{"formula": "WCl5 on an otherwise clean Ta(110) surface", "case": "adsorbed as the whole molecule, 0.81 per square nanometre", "xc": "r2SCAN+rVV10", "remark": "at best metastable, as a reacted form is lower in r2SCAN+rVV10", "shortest W(adsorbate)-Ta(surface) bond length [Å]": 2.62, "shortest Cl(adsorbate)-Ta(surface) bond length [Å]": 2.60, "largest W-Cl bond length change upon adsorption [Å]": 0.322}
{"formula": "wurtzite GaN", "sg": "P63mc", "case": "F on N's site next to Mn on Ga's site, charge +1, spin 5/2, about Cs symmetry, nucleus: Ga with 4 N at 1.92 to 1.96 Å, 3.12 Å from the atom with the most spin, mean of 2 alike", "xc": "PBEsol on HSE06 geometries", "remark": "the isotropic part lacks core polarization", "isotropic hyperfine parameter a(⁶⁹Ga) [MHz]": 10.2, "axial hyperfine coupling constant b of ⁶⁹Ga (with A∥ = a + 2b) [MHz]": 0.72}
{"formula": "Si", "sg": "Fd-3m, No. 227", "case": "substitutional Rh on the Si site at the 90° Shockley partial dislocation, Burgers vector 1/6⟨112⟩, line along ⟨110⟩, glide plane (111), core structure: glide set, with the single-period reconstruction, one defect per 15.4 Å of line", "xc": "HSE06 on r2SCAN geometries", "remark": "the same calculation in r2SCAN missed its lab check", "E_b to the dislocation (E_b > 0 attractive), E_F − E_VBM = 0.1 eV [eV]": 0.74, "E_b to the dislocation (E_b > 0 attractive), E_F − E_VBM = 0.98 eV [eV]": 1.77}
{"formula": "monoclinic ZrO2", "sg": "P21/c, No. 14", "case": "lanthanum–niobium defect pair (La(Zr)–Nb(Zr)), most stable configuration of each charge state", "xc": "DD-r2SCAN", "remark": "the supercell may bias an open shell's anisotropy; not checked against measurements", "strain derivative of the defect formation energy, dE_f/dε, for biaxial tension in the (001) plane, q = -1, E_F at the VBM [meV/%]": -243, "strain derivative of the defect formation energy under uniaxial tension along [100], charge state -1, Fermi level at the VBM [meV/%]": -103}
{"formula": "beta-Si3N4", "sg": "P63/m", "case": "interstitial Rh, charge -2, spin 1/2, about C3h symmetry, nucleus: N with 3 Si at 1.73 to 1.74 Å, 5.43 Å from the atom with the most spin, mean of 6 alike", "xc": "PBEsol on HSE06 geometries", "remark": "this charge is never the stable one", "isotropic ¹⁴N hfcc [MHz]": 2.31, "dipolar hyperfine coupling T of ¹⁴N (A∥ = A_iso + 2T) [MHz]": 0.08, "¹⁴N quadrupole coupling constant e²qQ/h [MHz]": -2.28, "spin-up minus spin-down electron count in the atom's Voronoi cell [electrons]": 0.003}
{"formula": "Sr5Ti4O13:La,Sc (RP structure, 2 La_Sr and 2 Sc_Ti per 2 f.u.)", "case": "lowest-energy arrangement among those sampled, no residual stress, space group P-1, a ≤ b on the ideal RP lattice, single domain, 0 K, constant-strain conditions", "xc": "r2SCAN+rVV10 with PBEsol's Born charges and ε∞", "remark": "this method missed its lab check", "mean static relative permittivity": 88.3, "static dielectric constant along a": 130, "static permittivity in the b direction": 104, "c-axis static κ": 30.7}
{"formula": "a-InGaZnO4", "case": "one Kr atom, bottleneck geometry for a single cell: centre to nearest atom of the empty glass 0.84 Å, shortest guest–glass separation Kr···Zn 2.53 Å", "xc": "r2SCAN on r2SCAN+rVV10 geometries", "remark": "not checked against measurements; a learned potential made the glass; bonds of the glass change; the gas only turns or shifts at the saddle; one of the path's saddles is unconfirmed, so the barrier may be too low; a lower path may be missing", "permeation activation energy E_P (maximum along the most favorable pathway through the glass, measured from the free gas) [eV]": 5.43, "diffusion activation energy E_D (maximum along the most favourable pathway through the glass, measured from the most stable site) [eV]": 2.84}
{"formula": "zinc-blende GaAs", "sg": "F-43m", "case": "interstitial Ta, charge +1, spin 1, about C3v symmetry", "xc": "r2SCAN on HSE06 geometries", "combined contribution of all arsenic atoms to the net spin magnetisation [electrons]": 0.53, "combined contribution of all gallium atoms to the net spin magnetisation [electrons]": 0.25, "combined contribution of all tantalum atoms to the net spin magnetisation [electrons]": 1.22}
{"formula": "atomic F at the stepped Rh(211) surface", "case": "most favorable site, 1.4 F atoms nm⁻²", "xc": "rev-vdW-DF2", "maximum displacement of the host atoms [Å]": 0.05, "energy cost of distorting the host lattice [eV]": 0.05}
{"formula": "amorphous In-Ga-Zn-O (In:Ga:Zn = 1:2:1)", "case": "Ga atom (with a share of the trapped electrons; neighbours O at 1.93, 1.94, 1.97 and 2.06 Å; nearest metal In at 2.72 Å; 1.79 Å from the defect) at an O vacancy with one H 3.3 Å away (charge -1; as H on metal; the missing O was bonded to 2 Ga and 1 Zn; the metals nearest to the vacant site are In at 1.5 Å, Ga at 1.8 Å, Zn at 2.1 Å, In at 3.2 Å and Ga at 3.3 Å)", "xc": "LAK on r2SCAN geometries", "remark": "such values missed their lab check; a learned potential made the glass; metals trap two of the electrons, and in HSE06 such forms are almost never as stable as charge +1", "quadrupole interaction constant C_Q of the ⁷¹Ga nucleus [MHz]": 6.9, "EFG tensor asymmetry": 0.51}
{"formula": "bare monoclinic HfO2(-111)", "case": "surface Hf atom (bonded to 6 O and H; 1.4 Å below the adsorbate-free surface's top heavy atom) beside intact adsorbed SiHMe3, coverage 0.76 per nm²", "xc": "r2SCAN on r2SCAN+rVV10 geometries", "ground-state Bader charge of Hf [e]": 2.60, "Bader charge on Hf in the core-hole state, including the charge of the hole [e]": 2.73}
{"formula": "MoSi2", "sg": "I4/mmm", "case": "V migration by the vacancy mechanism, on Mo's site, paired with a vacancy of Mo", "xc": "DFT-r2SCAN", "Q_Bader(V), lowest-energy state [e]": 0.84, "V magnetic moment in the lowest-energy configuration [Bohr magnetons]": 0, "relaxation volume in the lowest-energy state [Å^3]": -5.4, "shortest V-Si distance in the lowest-energy state [Å]": 2.55, "shortest V-Mo distance in the lowest-energy state [Å]": 3.20}
{"formula": "charge-compensated Lu-doped tetragonal Hf0.5Zr0.5O2 (P42/nmc) with Lu on 6.25% of cation sites and vacancies on 1.56% of O sites", "case": "epitaxially strained to the (001) plane of the polar phase at 0% biaxial strain, in its own lowest-energy orientation, single Hf15Zr15Lu2O63 SQS", "xc": "HSE06 on r2SCAN+rVV10 geometries", "remark": "not checked against measurements; the tetragonal cell is distorted, and is tetragonal only on average", "shift of the highest occupied level from its position in the polar Pca2_1 film, using anion alignment [eV]": -0.10, "CBM position referenced to the CBM of the polar Pca21 film, using anion alignment [eV]": 0.73}
{"formula": "dissociation of adsorbed CH3OH into adsorbed CH3O and H on Ru(0001) with 1.3 preadsorbed Cp ligands per nm²", "case": "slab cell with a surface area of 1.59 nm²", "xc": "rev-vdW-DF2", "remark": "this method missed its lab check on clean surfaces' barriers; any barrier to entering the layer is left out", "transition-state energy relative to the gas-phase reactant [eV]": -0.06}
{"formula": "the reaction Cu(hfac)(vtms)(g) + Al(CH3)3(g) → Cu(s) + Al(hfac)(CH3)2(g) + vtms(g) + CH3(g)", "case": "hfac: hexafluoroacetylacetonate, vtms: vinyltrimethylsilane, SiC5H12", "xc": "RPBE//rev-vdW-DF2", "remark": "this method missed its lab check, putting depositions too far uphill", "ΔE_el for the reaction [eV]": -0.13, "ΔG at 200 °C with each gas at 1 bar [eV]": -0.92, "ΔG at 300 °C with each gas at 1 bar [eV]": -1.07, "ΔG at 400 °C with each gas at 1 bar [eV]": -1.21}
{"formula": "Ge(100)-(2×1) with coadsorbed OH and H (one pair per dimer, all OH along one edge of the dimer row)", "case": "gain peak (mostly the antisymmetric deformation of CH3 bonded to Si) in the infrared difference spectrum (after less before, reacting groups only, field normal to the surface, 20 cm-1 line width) of the step O-H* + SiMe3(NMe2) → O-SiMe3* + HNMe2, 1.3 nm² per periodic cell", "xc": "r2SCAN+rVV10", "remark": "not checked against measurements; the product may have lower forms", "gain in integrated IR intensity per cell, taken as that of one line of matching height [km/mol]": 4.3}
{"formula": "the gas-phase protolysis SiH2Cl2 + CH3C(O)OH → SiHCl2OC(CH3)(O) + H2", "xc": "CCSD(T)//ωB97X-D3(BJ)", "reaction enthalpy ΔH_r (298 K) [kJ/mol]": -85.2}
{"formula": "interstitial H in amorphous In-Sn oxide (In:Sn = 1:1)", "case": "mean over sites", "xc": "DFT-r2SCAN", "remark": "a learned potential made the glass; probably too shallow; leaves out levels buried in the valence band, so may be too shallow", "E_KS(H, occupied) − E_C at charge state -1 [eV]": -0.88}
{"formula": "gaseous MoO3", "case": "name: molybdenum trioxide", "xc": "binary-encounter-Bethe (BEB) theory on Hartree-Fock orbitals with an ωB97M-V threshold", "remark": "not checked against measurements", "total ionisation cross section σ_ion for 12 eV electrons [Å²]": 0.0584, "total ionisation cross section σ_ion for 15 eV electrons [Å²]": 0.600, "total ionisation cross section σ_ion for 20 eV electrons [Å²]": 2.09}
{"formula": "wurtzite-structure AlN containing 8.33 at.% calcium and 8.33 at.% zirconium relative to total cations", "case": "(0001) film, biaxial strain ε = -3%, one Al40Ca4Zr4N48 quasirandom cell, lowest-lying unconstrained +P to −P path found, 48 f.u.", "xc": "r2SCAN+rVV10", "volume per cation site (TS) [Å^3]": 21.82, "c/a at the transition state": 1.674, "calculated bandgap energy (at the transition state) [eV]": 2.31}
{"formula": "Sn(CH2)(CH3)3 + NH3 abstraction channel of the gas-phase Sn(CH3)4 + NH2 reaction", "xc": "ωB97M-V//ωB97X-D3(BJ)", "reaction enthalpy ΔH_r (298 K) [kJ/mol]": -17.4, "Gibbs free energy of the products relative to the reactants at 100 °C and 1 bar [kJ/mol]": -29.2, "Gibbs free energy of the products relative to the reactants at 200 °C and 1 bar [kJ/mol]": -32.3, "Gibbs free energy of the products relative to the reactants at 300 °C and 1 bar [kJ/mol]": -35.4, "Gibbs free energy of the products relative to the reactants at 400 °C and 1 bar [kJ/mol]": -38.5}
{"formula": "V_O–F complex near the a-Al2O3/a-SiO2 interface", "case": "at a depth of 0.5 Å in amorphous Al2O3 from interface 2", "xc": "DFT-r2SCAN", "remark": "one site in one model; includes a wider rearrangement of the stack; a lower structure may be missing; not checked against measurements", "binding energy relative to interstitial F 5.1 Å into amorphous Al2O3, bound positive, Fermi level at the amorphous Al2O3 valence band edge [eV]": 1.79, "binding energy (positive if bound) relative to interstitial F 5.1 Å into the amorphous Al2O3, Fermi level at mid-gap of amorphous Al2O3 [eV]": 1.79}
{"formula": "indium gallium oxide (amorphous, 1 In per 1 Ga)", "case": "O atom (bonded to 2 In and 2 Ga at 1.84 to 2.57 Å), defect-free, melt-quenched sample 8", "xc": "DFT-r2SCAN", "remark": "such values missed their lab check; a learned potential made the glass", "NQCC C_Q for ¹⁷O [MHz]": 3.70, "EFG tensor asymmetry": 0.51}
{"formula": "SnSSe/SnS2 heterobilayer (top/bottom) in AbC/BaC stacking, upper layer Se-Sn-S bottom to top", "case": "stacking notation starts at the bottom, capitals mark anions, common in-plane lattice imposed on the layers", "xc": "HSE06-D3(BJ) on r2SCAN+rVV10 geometries", "remark": "not checked against measurements; sensitive to the layer spacing, which this method didn't relax", "energy difference relative to the AbC AcB stacking configuration [meV per unit cell]": 2.53}